Simulation summary

As measured, ZrS2 (P-3m1) has a band gap of 1.82 eV. Calculations on ZrS2 (C2/m) with GW (G0W0 from HSE06) yield a calculated band gap of 1.94 eV.
With PET-MAD-S 1.6 (machine-learned potential), we obtain for WAl (Cmcm) (remark: without LO-TO splitting) a highest zone-center phonon frequency of 424 cm⁻¹.
Calculations on PtIn2 (Fm-3m) (-2.4% isotropic strain within the (111) plane) with DFT (LDA) (remark: without LO-TO splitting) yield a highest zone-center phonon frequency of 159 cm⁻¹.
Calculations on W2NiAl3 (R-3m) (on the lattice of Ta2NiAl3) with hybrid DFT (HSE06) (remark: without LO-TO splitting) yield a highest zone-center phonon frequency of 554 cm⁻¹.
With hybrid DFT (HSE06), we obtain for Ti5Ir (Cmmm) a calculated band gap of 0.00 eV.
Calculations on WC-type MoN (strained +1.2% in shear between [11-20] and [0001]) with DFT (r2SCAN) yield a lowest optical phonon at the zone centre (negative if imaginary) of 484.4 cm⁻¹.
With hybrid DFT (HSE06), we obtain for Fr2BaSrF6 (Fm-3m) (ε_biax = +2% in the (111) plane, all other strains zero) (remark: without LO-TO splitting) a highest zone-center phonon frequency of 390 cm⁻¹.
Calculations on Sc2C3N6 (C2/m) with SCAN (remark: doubtful: it includes the strain energy of another functional's geometry) yield a formation energy of -0.87 eV per atom.
With hybrid DFT (HSE06), we obtain for CoCu2Sn2 (P-6m2) a calculated band gap of 0.00 eV.
Calculations on AlBP2 (Pmn21) ([100] axis strained by +2.25%, remaining dimensions unchanged) with DFT (PBEsol) yield a calculated band gap of 0.50 eV.
Calculations on In2AlP2As (P3m1) with PET-MAD-S 1.6 (machine-learned potential) (remark: without LO-TO splitting) yield a highest zone-center phonon frequency of 421 cm⁻¹.
Calculations on V4WC4 (I4/m) with PET-OMAD-S (machine-learned potential) yield a volume of 9.8 Å³ per atom.
With DFT (PBEsol), we obtain for stannite Cu2CdSiTe4 (I-42m) ([100] axis strained uniaxially by -3%) a lowest optical phonon at the zone centre (negative if imaginary) of 40.30 cm⁻¹.
Calculations on Hg3ZnSe4 (R3m) (-1% isotropic strain within the (11-20) plane) with Stillinger-Weber (force field) yield an energy relative to the unstrained cell of 1.489 meV/atom and a mean in-plane stress, positive in tension of -0.896 GPa.
With DFT (LDA), we obtain for Cd2SSe (P-4m2) (ε_biax = +4.5% in the (110) plane, all other strains zero) an energy relative to the unstrained cell of 37.20 meV/atom and a mean in-plane stress, positive in tension of 4.933 GPa.
With hybrid DFT (HSE06), we obtain for K2CdSiSe4 (I-42m) a formation energy of -0.86 eV per atom.
With DFT (r2SCAN), we obtain for SrPdSn2Si (I4mm) a density of 6.503 g/cm³, a mean distance to the nearest neighbour of 2.709 Å, a lattice constant a of 4.647 Å, a lattice constant c of 10.87 Å and a mean distance from the Pd site to its first shell of neighbours of 2.354 Å.
With WC, we obtain for Sr2PtGe (Amm2) a density of states within about 0.2 eV of the Fermi level of 0.601 states/eV per atom and a mean Fermi velocity of 3.576 10⁵ m/s.
Calculations on CdGaAsSe (R3m) with DFT (PBEsol) yield a formation energy of -0.41 eV per atom.
Calculations on Sr2RuAlO6 (Fm-3m) with MACE-MPA-0 (machine-learned potential) (remark: not the ground state) yield a volume of 11.8 Å³ per atom.
With r2SCAN+D3(BJ), we obtain for KGaSiS4 (I-4) a static dielectric constant of 7.1.
Calculations on AlW2Mo5 (I4/mmm) with DFT (PBEsol) yield a density of states within about 0.2 eV of the Fermi level of 0.673 states/eV per atom, a shear modulus (Hill average) of 110.3 GPa, a Young's modulus (Hill average) of 290.0 GPa, an elastic constant C11 of 415.2 GPa, an elastic constant C12 of 175.8 GPa and an elastic constant C13 of 198.7 GPa.
Calculations on La2MnCoSi6 (Amm2) with hybrid DFT (HSE06) yield a bulk modulus of 119 GPa.
Calculations on In3Al2P3As2 (Imm2) with r2SCANh yield a calculated band gap of 2.00 eV.